LaRuRhB₂ (space group F222, No. 22); DFT (r2SCAN); elastic tensor component C11: 221 GPa; elastic tensor component C12: 143 GPa; elastic tensor component C13: 156 GPa; elastic tensor component C22: 297 GPa; elastic tensor component C23: 100 GPa; elastic tensor component C33: 253 GPa
Zr₄IrPt (space group P4/mcc, No. 124); DFT (r2SCAN); elastic tensor component C11: 196 GPa; elastic tensor component C12: 162 GPa; elastic tensor component C13: 88.8 GPa; elastic tensor component C33: 217 GPa; elastic tensor component C44: 32.4 GPa; elastic tensor component C66: 22.4 GPa
La₂CoCu (space group P2₁/m, No. 11); DFT (r2SCAN); elastic tensor component C44: 16.4 GPa; elastic tensor component C55: 10.8 GPa; elastic tensor component C66: 19.7 GPa; elastic tensor component C15: -3.8 GPa; elastic tensor component C25: -1.5 GPa; elastic tensor component C35: 0.0 GPa
Cu₂InF₆ (space group Pnnm, No. 58); DFT (r2SCAN); elastic tensor component C11: 35.2 GPa; elastic tensor component C12: 18.0 GPa; elastic tensor component C13: 43.8 GPa; elastic tensor component C22: 66.9 GPa; elastic tensor component C23: 34.9 GPa; elastic tensor component C33: 128 GPa
kyanite (Al₂SiO₅); DFT (r2SCAN); elastic tensor component C44: 129 GPa; elastic tensor component C55: 173 GPa; elastic tensor component C66: 99.0 GPa; elastic tensor component C14: 12.7 GPa; elastic tensor component C15: -23.4 GPa; elastic tensor component C16: -8.5 GPa
niobium (space group Fd-3m, No. 227); DFT (r2SCAN); elastic tensor component C11: 249 GPa; elastic tensor component C12: 139 GPa; elastic tensor component C44: 43.5 GPa
TlCu2Se2 (space group I4/mmm); DFT (r2SCAN); elastic tensor component C11: 79.3 GPa; elastic tensor component C12: 27.2 GPa; elastic tensor component C13: 28.3 GPa; elastic tensor component C33: 59.9 GPa; elastic tensor component C44: 15.4 GPa; elastic tensor component C66: 14.2 GPa
CuRuO(AsO4) (space group P-1); DFT (r2SCAN); elastic tensor component C45: 3.0 GPa; elastic tensor component C46: 4.4 GPa; elastic tensor component C56: 8.1 GPa